{"compound": "monoclinic MnGeBr₄", "space_group": "No. 12", "method": "r2SCAN+U+rVV10", "volume [Å³ per atom]": 28.1}
{"compound": "BaMg6Si2", "space_group": "P4/mmm", "method": "r²SCAN", "volume [Å³ per atom]": 23.4}